Calculated properties

Q: What does transition-state theory on optB88-vdW//r2SCAN+rVV10 give for the reaction O-[C4H12NSi]* + Mo(NtBu)2(NMe2)2 → O-Mo(NtBu)2(NMe2)* + [C4H12NSi]NMe2 (Mo(NtBu)2(NMe2)2 = bis(tert-butylimido)bis(dimethylamido)molybdenum) at a full inhibitor layer of bis(dimethylamino)dimethylsilane (bound by SiMe2(NMe2)2 + H* → SiC4H12N* + C2H7N; 1.8 per nm²) on non-crystalline Al<sub>2</sub>O<sub>3</sub> with 7.2 surface OH groups per square nanometer (at a gas pressure of 10 Pa, in a 1.11 nm² simulation cell) (remark: not checked against measurements; a higher saddle may lie on the way; an unconfirmed saddle; crowded by its periodic images; one patch of a glass that a learned potential made; the slab has a lower form; with estimated vibrations)?
A: The log10 of the rate constant of the reaction from the adsorbed state in s⁻¹ (250 °C) is -22.6.

Task: estimate the transition-state theory on optB88-vdW//r2SCAN+rVV10 result for the reaction O-H* + Hf(OtBu)4 → O-Hf(OtBu)3* + tBuOH (Hf(OtBu)4 = tetrakis(tert-butoxo)hafnium) at a full inhibitor layer of trimethoxy(propyl)silane (bound by Si(nPr)(OMe)3 + H* → SiC5H13O2* + CH4O; 2.5 per nm²) on amorphous HfO2 with 6.7 OH per nm² (1.19 nm² cell, gas at 10 Pa) (remark: not checked against measurements; crowded by its periodic images; from a constrained structure, not a true saddle; one patch of a glass that a learned potential made; with estimated vibrations).
Answer: log10 of the rate constant of the reaction from the adsorbed state in s⁻¹ (250 °C) -34.7

Task: estimate the transition-state theory on optB88-vdW//r2SCAN+rVV10 result for the reaction [C2H3O2]* + RuCp2 → C5H5* + [C2H3O2]Ru(C5H5) (RuCp2 = bis(cyclopentadienyl)ruthenium) at a full inhibitor layer of acetic acid (bound by AcOH + NH2* → C2H3O2* + NH3; 4.3 per nm²), less one molecule per cell, on amorphous Si3N4 with 4.3 NH2 and 4.3 NH per nm² (1.16 nm² cell, gas at 10 Pa) (remark: not checked against measurements; from a constrained structure, not a true saddle; its edge-sharing tetrahedra may be unusually reactive; one patch of a glass that a learned potential made; the slab has a lower form; with estimated vibrations).
Answer: log10 of the rate constant of the reaction from the adsorbed state in s⁻¹ (250 °C) -33.0

Q: What does transition-state theory on rev-vdW-DF2//r2SCAN+rVV10 give for the reaction Mo(CO)6 → Mo(CO)5* + CO at a full inhibitor layer of butyltrihydroxysilane (bound by Si(nBu)(OH)3 + H* → SiC4H11O2* + H2O; 2.8 per nm²) on amorphous SiO2 with 4.1 OH per nm² (1.45 nm² cell, gas at 10 Pa) (remark: not checked against measurements; from a constrained structure, not a true saddle; one patch of a glass that a learned potential made; the slab has a lower form; with estimated vibrations)?
A: The log10 of the rate constant of the reaction from the adsorbed state in s⁻¹ (250 °C) is -7.1.

Task: estimate the transition-state theory on rev-vdW-DF2//r2SCAN+rVV10 result for the reaction [C2H3O2]* + HfCp(NMe2)3 → NMe2* + [C2H3O2]Hf(C5H5)(NMe2)2* (HfCp(NMe2)3 = (cyclopentadienyl)tris(dimethylamido)hafnium) at a full inhibitor layer of acetic acid (bound by AcOH → C2H3O2* + ½ H2; 7.6 per nm²), less one molecule per cell, on bare Ru(0001) (1.57 nm² cell, gas at 10 Pa) (remark: not checked against measurements; from a constrained structure, not a true saddle; with estimated vibrations).
Answer: log10 of the rate constant of the reaction from the adsorbed state in s⁻¹ (250 °C) -30.4

Q: What does transition-state theory on optB88-vdW//r2SCAN+rVV10 give for the reaction [C8H20NSi]* + HfCp(NMe2)3 → NMe2* + [C8H20NSi]Hf(C5H5)(NMe2)2* (HfCp(NMe2)3 = (cyclopentadienyl)tris(dimethylamido)hafnium) at a full inhibitor layer of butyl(dimethylamino)dimethylsilane (bound by SiMe2(nBu)(NMe2) → SiC8H20N* + ½ H2; 2.0 per nm²), less one molecule per cell, on clean (110) facet of W (at a gas pressure of 10 Pa, in a 1.48 nm² simulation cell) (remark: not checked against measurements; with estimated vibrations)?
A: The log10 of the rate constant of the reaction from the adsorbed state in s⁻¹ (250 °C) is -13.2.